Computed values

| Compound | Symmetry | Method | Remark | Mass density [g cm⁻³] | measured |
|---|---|---|---|---|---|
| LaCo2BC | Cmcm, #63 | r2SCAN | - | 7.24 | - |
| Ca-La-Au compound CaLaAu4 | I-4m2, #119 | r2SCAN | elastically unstable | 10.9 | - |
| Pd-Au-In compound Pd2AuIn2 | P4/mbm, #127 | r2SCAN | elastically unstable | 11.7 | - |
| MnGa2F6 | C2/c | r2SCAN+U | elastically unstable | 3.81 | - |
| potassium strontium chromium oxide (KSrCrO4) | Pnma, #62 | r2SCAN+U | elastically unstable | 3.79 | - |
| strontium manganese iridium oxide (Sr3Mn2IrO9) | P-3m1, #164 | r2SCAN+U | - | 6.54 | - |
| Mn-Fe compound MnFe2 | I4/mmm, #139 | r2SCAN | - | 7.53 | - |
| SnSbTe4 | C2/m | r2SCAN+rVV10 | - | 6.66 | - |
| Sc4AuC2As | P-6m2, #187 | r2SCAN | - | 5.96 | - |
| Ca-Zn-Sn compound CaZn4Sn3 | P4/mmm, #123 | r2SCAN | - | 5.96 | - |
| Cu2C3N3H5I2 | P-1 | r2SCAN+rVV10 | - | 3.56 | - |
| calcium gold silicide (CaAu5Si2) | Immm, #71 | r2SCAN | - | 11.8 | - |
| yttrium ruthenium oxide (YRuO4) | P21/c, #14 | r2SCAN | elastically unstable | 5.88 | - |
| LiIO3 | Pna21 | r2SCAN | - | 4.24 | LiIO3 (point group 6, P63): density 4.5 g/cm³ |
| La2Pt3GeSi4 | P-4m2, #115 | r2SCAN | - | 9.41 | - |
| La2MgPdO6 | R-3 | r2SCAN | - | 6.84 | - |
| CrS6F2 | C2/m, #12 | r2SCAN+rVV10 | - | 2.81 | - |
| SrTaO2N | Ima2 | r2SCAN | - | 7.98 | - |
| bismuth selenide (Bi2Se) | P-3m1, #164 | r2SCAN+rVV10 | elastically unstable | 8.87 | - |
| Nd5Si3C | P63/mcm | r2SCAN | - | 5.98 | - |
| K7O2I3 | Cmmm | r2SCAN+rVV10 | - | 3.06 | - |
| Sr-In compound Sr3In8 | Immm, #71 | r2SCAN | - | 5.80 | - |
| Ag3Sb4F24 | I-43d, #220 | r2SCAN | - | 4.47 | - |
| BaSrZrS4 | I4mm | r2SCAN+rVV10 | - | 3.93 | - |
| CaMgIn | P4/nmm | r2SCAN | elastically unstable | 3.55 | - |
| post-perovskite Fe2O3 | Cmcm, #63 | r2SCAN+U | elastically unstable | 5.55 | Fe2O3 (trigonal, R-3c): density 5240 kg/m³ (293 K) |
| bismuth manganese oxide (BiMn7O12) | C2/m, #12 | r2SCAN+U | - | 6.24 | - |
| calcium platinum zinc germanide (Ca2Pt3ZnGe4) | P-4m2, #115 | r2SCAN | - | 9.02 | - |
| Mg-Hf-Zn compound Mg2HfZn6 | Immm, #71 | r2SCAN | elastically unstable | 6.96 | - |
| SrLa3Mn3CrO12 | R3 | r2SCAN+U | - | 6.46 | - |
| C14 NbCo2 | P63/mmc, #194 | r2SCAN | - | 8.91 | - |
| Sc-Rh-Sn compound Sc2Rh3Sn | P-3m1, #164 | r2SCAN | elastically unstable | 8.71 | - |